DFT results

crystal & case & functional & remark & change in atomic-sphere s occupancy Δn_s (same atom, with the defect minus without) \\
\hline
amorphous phase of In-Ga-Zn-O with 2:3:1 cation stoichiometry & Ga atom (with a share of the trapped electrons; neighbours O at 1.87, 1.91 and 1.94 Å; nearest metal Ga at 2.39 Å; 4.64 Å from the defect) at interstitial H (charge -1; as a hydroxyl; nearest metals Ga at 2.3 Å, Zn at 2.5 Å, In at 2.6 Å, Ga at 3.1 Å and In at 3.1 Å) & r2SCAN meta-GGA & a learned potential made the glass; metals trap two of the electrons, and in HSE06 such forms are almost never as stable as charge +1; includes a lasting rearrangement of the glass & 0.14 \\
amorphous phase of In-Ga-Zn-O with 3:1:1 cation stoichiometry & Ga atom (with a share of the trapped electrons; neighbours O at 1.88, 1.89 and 2.01 Å; nearest metal In at 2.80 Å; 1.45 Å from the defect) at an O vacancy (charge 0; the missing O was bonded to 2 In, 1 Ga and 1 Zn; nearest metals Ga at 1.4 Å, In at 2.0 Å, In at 2.2 Å, Zn at 2.6 Å and Ga at 3.2 Å) & r2SCAN meta-GGA & a learned potential made the glass; it may ionize in a larger cell & 0.12 \\
amorphous phase of In-Ga-Zn-O with 2:1:3 cation stoichiometry & In atom (with a share of the trapped electrons; neighbours O at 2.13, 2.19, 2.23 and 2.29 Å; nearest metal In at 3.00 Å; 3.57 Å from the defect) at interstitial H (charge -1; as a hydroxyl; nearest metals Zn at 2.3 Å, Zn at 2.4 Å, Ga at 2.7 Å, Zn at 2.9 Å and Ga at 3.0 Å) & r2SCAN meta-GGA & a learned potential made the glass; it may ionize in a larger cell; metals trap two of the electrons, and in HSE06 such forms are almost never as stable as charge +1 & 0.09 \\
amorphous In-Ga oxide (In:Ga = 1:2) & In atom (with a share of the trapped electrons; neighbours O at 2.17, 2.23, 2.32 and 2.55 Å; nearest metal In at 2.86 Å; 4.03 Å from the defect) at an O vacancy holding one H (charge -1; as H on metal; the missing O was bonded to 3 Ga; nearest metals Ga at 1.9 Å, Ga at 2.1 Å, Ga at 2.4 Å, Ga at 2.7 Å and Ga at 3.4 Å) & r2SCAN meta-GGA & a learned potential made the glass; it may ionize in a larger cell; metals trap two of the electrons, and in HSE06 such forms are almost never as stable as charge +1 & 0.22 \\
amorphous phase of In-Ga-Zn-O with 3:2:1 cation stoichiometry & In atom (with a share of the trapped electrons; neighbours O at 2.16, 2.22, 2.22 and 2.29 Å; nearest metal Zn at 3.01 Å; 1.89 Å from the defect) at an O vacancy (charge 0; the missing O was bonded to 3 In and 1 Zn; nearest metals In at 1.9 Å, Zn at 1.9 Å, In at 2.1 Å, In at 3.2 Å and Zn at 3.5 Å) & r2SCAN meta-GGA & a learned potential made the glass; it may ionize in a larger cell & 0.11 \\
amorphous In-Zn oxide (In:Zn = 2:1) & In atom (with a share of the trapped electrons; neighbours O at 2.19, 2.22, 2.26 and 2.27 Å; nearest metal In at 2.85 Å; 2.15 Å from the defect) at an O vacancy (charge 0; the missing O was bonded to 3 In and 1 Zn; nearest metals In at 2.0 Å, In at 2.1 Å, In at 2.5 Å, Zn at 2.8 Å and In at 3.0 Å) & r2SCAN meta-GGA & a learned potential made the glass; it may ionize in a larger cell & 0.13 \\
amorphous phase of In-Ga-Zn-O with 1:1:2 cation stoichiometry & Ga atom (with a share of the trapped electrons; neighbours O at 1.89, 1.91 and 1.92 Å; nearest metal Zn at 2.45 Å; 3.36 Å from the defect) at interstitial H (charge -1; as a hydroxyl; nearest metals Zn at 2.5 Å, Zn at 2.6 Å, Ga at 2.7 Å, In at 2.9 Å and Zn at 3.0 Å) & r2SCAN meta-GGA & a learned potential made the glass; metals trap two of the electrons, and in HSE06 such forms are almost never as stable as charge +1; includes a lasting rearrangement of the glass & 0.11 \\
amorphous In-Ga oxide (In:Ga = 2:1) & In atom (with a share of the trapped electrons; neighbours O at 2.07, 2.19, 2.39, 2.43 and 2.49 Å; nearest metal Ga at 2.71 Å; 2.65 Å from the defect) at interstitial H (charge -1; as a hydroxyl; nearest metals Ga at 2.3 Å, Ga at 2.4 Å, In at 2.6 Å, In at 2.8 Å and Ga at 3.0 Å) & r2SCAN meta-GGA & a learned potential made the glass; it may ionize in a larger cell; metals trap two of the electrons, and in HSE06 such forms are almost never as stable as charge +1; includes a lasting rearrangement of the glass & 0.12 \\
amorphous phase of In-Ga-Zn-O with 1:4:1 cation stoichiometry & Ga atom (with a share of the trapped electrons; neighbours O at 1.88, 1.92 and 1.94 Å; nearest metal Ga at 2.56 Å; 1.84 Å from the defect) at an O vacancy holding one H (charge -1; as H on metal; the missing O was bonded to 3 Ga and 1 Zn; nearest metals Ga at 1.5 Å, Ga at 1.8 Å, Zn at 2.2 Å, Ga at 2.4 Å and Zn at 3.4 Å) & r2SCAN meta-GGA & a learned potential made the glass; it may ionize in a larger cell; metals trap two of the electrons, and in HSE06 such forms are almost never as stable as charge +1 & 0.11 \\
amorphous In-Ga mixed oxide with a molar In-to-Ga ratio of 1:1 & Ga atom (with a share of the trapped electrons; neighbours O at 1.82, 1.99, 2.01 and 2.09 Å; nearest metal Ga at 2.40 Å; 2.59 Å from the defect) at interstitial H (charge -1; as a hydroxyl; nearest metals Ga at 2.6 Å, In at 2.6 Å, In at 2.6 Å, Ga at 3.1 Å and In at 3.2 Å) & r2SCAN meta-GGA & a learned potential made the glass; it may ionize in a larger cell; metals trap two of the electrons, and in HSE06 such forms are almost never as stable as charge +1; includes a lasting rearrangement of the glass & 0.05 \\